DFT results

PBE predicts that Ni2Ge (dinickel germanide) in P63/mmc (pressurized to 5 GPa) has a density of electronic states g(E) within roughly 0.2 eV on either side of the Fermi level of 0.610 states/eV per atom.
LDA (VWN) gives ScSbSe2Te2 in P-6m2 a density of electronic states g(E) within roughly 0.2 eV on either side of the Fermi level of 0.648 states/eV per atom.
vdW-DF-cx predicts that GaGe in F-43m (in the unit cell of SnGe) has a density of electronic states g(E) within roughly 0.2 eV on either side of the Fermi level of 0.754 states/eV per atom and an average vF of 5.974 10⁵ m/s.
PBEsol predicts that B1 cadmium telluride ([110] axis strained by -2.25%, remaining dimensions unchanged) has a density of electronic states g(E) within roughly 0.2 eV on either side of the Fermi level of 0.425 states/eV per atom, an average vF of 5.943 10⁵ m/s, a ΔE vs. the undeformed cell of 4.119 meV atom⁻¹ and a σ (uniaxial, tension positive) of -2.038 GPa.
LDA gives CuAsTe2 in P-4m2 a density of electronic states g(E) within roughly 0.2 eV on either side of the Fermi level of 0.259 states/eV per atom and an average vF of 4.068 10⁵ m/s.
PBE predicts that InPbSi in P63/mmc has a density of electronic states g(E) within roughly 0.2 eV on either side of the Fermi level of 0.460 states/eV per atom.
PBEsol gives fcc nickel ((111)-plane biaxial strain: -1.5%, cell clamped out of plane) a density of electronic states g(E) within roughly 0.2 eV on either side of the Fermi level of 1.590 states/eV per atom, an average vF of 2.913 10⁵ m/s, a DOS spin polarization near EF of -79.12 %, a maximum spin magnetic moment on a single atom of 0.610 μ_B, a ΔE vs. the undeformed cell of 8.795 meV atom⁻¹ and an average in-plane normal stress (+ tensile, − compressive) of -9.217 GPa. In experiments on unstrained Ni (fcc, Fm-3m), the ordered moment is 0.6 μB (for Ni, 0 K, neutron diffraction).
PBEsol gives Ag2In in P63/mmc a density of electronic states g(E) within roughly 0.2 eV on either side of the Fermi level of 0.222 states/eV per atom.
PBEsol predicts that a sheet of ordered Zr0.5Ti0.5Se2 (biaxial in-plane strain ε = +0.5%) (remark: doubtful) has a density of electronic states g(E) within roughly 0.2 eV on either side of the Fermi level of 0.162 states/eV per atom.
r2SCAN gives Au2PdInSn4 in P2/m ((001) in-plane biaxial strain of +1.5%) a density of electronic states g(E) within roughly 0.2 eV on either side of the Fermi level of 0.406 states/eV per atom, a ΔE vs. the undeformed cell of 2.636 meV atom⁻¹ and an average in-plane normal stress (+ tensile, − compressive) of 1.213 GPa.
PW91 predicts that Sr2TiNbO6 in I4/m (+2% uniaxial strain along [100]) has a density of electronic states g(E) within roughly 0.2 eV on either side of the Fermi level of 0.215 states/eV per atom.
PBEsol predicts that LiIrIn2 in Fm-3m has a density of electronic states g(E) within roughly 0.2 eV on either side of the Fermi level of 0.361 states/eV per atom, an average vF of 8.999 10⁵ m/s, a Hill-averaged shear modulus GH of 43.85 GPa, an E_VRH of 117.2 GPa, an elastic stiffness coefficient c11 of 144.3 GPa and an elastic stiffness coefficient c12 of 107.8 GPa.